DFT results

- YCd<sub>2</sub>BiO<sub>6</sub> (R3, No. 146), neutral cadmium vacancy (site 1 of 2), 40 atoms per supercell, pure elements as reference: PET-OMat-S+D3(BJ) (machine-learned potential) ΔE<sub>f</sub> 5.22 eV
- Ca<sub>2</sub>Pt<sub>4</sub>Al<sub>3</sub>Si (P-4m2, No. 115), neutral calcium-on-platinum antisite defect (site 1 of 3), 30 atoms per supercell, pure elements as reference: r2SCAN+SOC (remark: doubtful: it includes the strain energy of another functional's geometry) ΔE<sub>f</sub> 3.09 eV
- ZrAl<sub>3</sub> (C2/m, No. 12), neutral hydrogen interstitial, 32-atom simulation cell, Al-rich chemical potentials: r²SCAN ΔE<sub>f</sub> 0.41 eV
- IrCu<sub>2</sub>Al<sub>9</sub> (P4/mmm, No. 123), neutral aluminum vacancy (site 1 of 4), 48 atoms per supercell, pure elements as reference: GGA-PBEsol ΔE<sub>f</sub> 0.46 eV
- Na<sub>2</sub>AcYSe<sub>4</sub> (P2/m, No. 10), neutral selenium vacancy (next to 2 Ac, 3 Na and 1 Y), 32 atoms per supercell, pure elements as reference: r²SCAN ΔE<sub>f</sub> 4.84 eV
- LaPtBi (P63mc), neutral Pt vacancy, 54-atom cell, from the pure elements: BLYP (remark: doubtful: it includes the strain energy of another functional's geometry) ΔE<sub>f</sub> 0.28 eV
- PdAu<sub>7</sub> (Fm-3m, No. 225), neutral palladium vacancy, 32-atom simulation cell, Pd-rich chemical potentials: HSE (remark: doubtful: it includes the strain energy of another functional's geometry) ΔE<sub>f</sub> 1.19 eV
- Ca<sub>2</sub>Zn<sub>2</sub>SiGe (P-6m2, No. 187), neutral calcium vacancy, 24 atoms per supercell, pure elements as reference: LDA (remark: doubtful: it includes the strain energy of another functional's geometry) ΔE<sub>f</sub> 3.60 eV
- Zr3AuC (Cmcm), neutral Zr vacancy (15-fold site), 30-atom cell, from the pure elements: SG4 (remark: doubtful: it includes the strain energy of another functional's geometry) ΔE<sub>f</sub> 4.73 eV
- In<sub>2</sub>NAs (Pmc2<sub>1</sub>, No. 26), neutral indium vacancy (site 1 of 2), 32 atoms per supercell, pure elements as reference: PET-MAD-S 1.6 (machine-learned potential) ΔE<sub>f</sub> 3.82 eV
- GaAl6P4As3 (R3m), neutral Ga-on-P antisite (site 4 of 4), 42-atom cell, from the pure elements: GGA-PBEsol ΔE<sub>f</sub> 3.44 eV
- La<sub>3</sub>ScSn<sub>12</sub> (P4/mmm, No. 123), neutral lanthanum vacancy (site 1 of 2), 32 atoms per supercell, pure elements as reference: r2SCAN+SOC (remark: doubtful: it includes the strain energy of another functional's geometry) ΔE<sub>f</sub> 2.90 eV